DD-PBE0 on HSE06 geometries predicts that C on O's site next to La on Hf's site in monoclinic HfO2 (P21/c) (charge 0, spin 1/2, on the O site with 4 Hf at a mean 2.20 Å, about C1 symmetry, nucleus: Hf with 6 O at 2.00 to 2.35 Å and 1 C at 2.13 Å, 2.13 Å from the atom with the most spin) has a spin-up minus spin-down electron count in the atom's Voronoi cell of 0.005 electrons.
r²SCAN on HSE06 geometries predicts that a Ni atom occupying a Si lattice site in 3C-silicon carbide (3C polytype, charge +1, spin 1/2, about C3v symmetry, nucleus: Ni with 4 C at 1.92 to 1.93 Å, part of the defect and with the most spin) has a spin-up minus spin-down electron count in the atom's Voronoi cell of 0.494 electrons.
PBEsol on HSE06 geometries predicts that Al on Hf's site next to N on O's site in HfZrO4 (Pc) (polar orthorhombic phase, Hf and Zr in alternate (001) planes, charge -1, spin 1/2, on the O site with 2 Hf and 1 Zr at a mean 2.11 Å, about C1 symmetry, nucleus: Hf with 6 O at 2.02 to 2.32 Å and 1 N at 2.23 Å, 2.23 Å from the atom with the most spin) (remark: this charge is never the stable one) has a spin-up minus spin-down electron count in the atom's Voronoi cell of -0.005 electrons.
HSE06 hybrid DFT gives Si on Al's site next to Y on Al's site in alpha-Al2O3 (R-3c) (charge 0, spin 1/2, about C3 symmetry, nucleus: Si with 3 O at 1.71 Å, part of the defect and with the most spin) (remark: this charge is never the stable one) a spin-up minus spin-down electron count in the atom's Voronoi cell of 0.480 electrons, a net s-electron spin within the atom's projector augmented-wave sphere of 0.194 electrons, an atomic p spin population ρp (PAW sphere) of 0.142 electrons and an atomic d spin population ρd (PAW sphere) of 0.012 electrons.
PBEsol on HSE06 geometries gives a substitutional Bi atom adjacent to a substitutional Te atom in Si (silicon) (charge 0, spin 1/2, about C3v symmetry, nucleus: Si with 4 Si at 2.34 to 2.36 Å, 5.74 Å from the atom with the most spin, mean of 3 alike) (remark: probably depends on the cell's size) a spin-up minus spin-down electron count in the atom's Voronoi cell of 0.005 electrons.
r²SCAN on HSE06 geometries gives Al on Si's site next to Ti on Hf's site in HfSiO4 (I41/amd) (charge 0, spin 1/2, about Cs symmetry, nucleus: Si with 4 O at 1.61 to 1.64 Å, 3.88 Å from the atom with the most spin) a spin-up minus spin-down electron count in the atom's Voronoi cell of 0.000 electrons.
DD-PBE0 on HSE06 geometries predicts that Pt on Ge's site in diamond-cubic Ge (Fd-3m) (at the measured lattice, charge +1, spin 1/2, about C3v symmetry, nucleus: Ge with 4 Ge at 2.45 Å, 7.97 Å from the atom with the most spin, mean of 3 alike) (remark: sensitive to the k-mesh) has a spin-up minus spin-down electron count in the atom's Voronoi cell of 0.013 electrons.
PBEsol on HSE06 geometries predicts that antisite Ga on the As sublattice adjacent to a Si atom occupying an As lattice site in GaAs (gallium arsenide) (charge +1, spin 1, about Cs symmetry, nucleus: Si with 4 Ga at 2.36 to 2.45 Å, part of the defect, 4.05 Å from the atom with the most spin) (remark: the ground state is unsure; a mean over unlike nuclei or directions; not a gapped ground state in this method) has a spin-up minus spin-down electron count in the atom's Voronoi cell of 0.008 electrons.
r²SCAN on HSE06 geometries gives an O vacancy defect adjacent to an Y vacancy defect in C-type yttrium oxide (charge 0, spin 1/2, on the Y site with 6 O at a mean 2.28 Å, about C1 symmetry, nucleus: Y with 6 O at 2.12 to 2.39 Å, 2.39 Å from the atom with the most spin) (remark: this charge is never the stable one) a spin-up minus spin-down electron count in the atom's Voronoi cell of -0.008 electrons.
r²SCAN on HSE06 geometries gives a B atom occupying a Si lattice site adjacent to antisite O on the N sublattice in sinoite (disilicon dinitride oxide) (charge -1, spin 1/2, about C1 symmetry, nucleus: Si with 1 O at 1.61 Å and 3 N at 1.73 to 1.74 Å, 2.74 Å from the atom with the most spin) (remark: this charge is never the stable one) a spin-up minus spin-down electron count in the atom's Voronoi cell of 0.003 electrons.
HSE06 hybrid DFT predicts that a Si atom occupying a Zr lattice site adjacent to an Y atom occupying a Zr lattice site in monoclinic zirconia (charge 0, spin 1/2, about C1 symmetry, nucleus: Si with 4 O at 1.63 to 1.69 Å, part of the defect, 3.23 Å from the atom with the most spin) (remark: a lower, rearranged state exists) has a spin-up minus spin-down electron count in the atom's Voronoi cell of -0.001 electrons.
DD-PBE0 on HSE06 geometries gives a Si atom occupying a P lattice site in GaP (gallium phosphide) (charge 0, spin 1/2, about Cs symmetry, nucleus: Ga with 3 P at 2.35 to 2.39 Å and 1 Si at 2.37 Å, 2.37 Å from the atom with the most spin, mean of 2 alike) (remark: probably depends on the cell's size; sensitive to the k-mesh) a spin-up minus spin-down electron count in the atom's Voronoi cell of 0.015 electrons.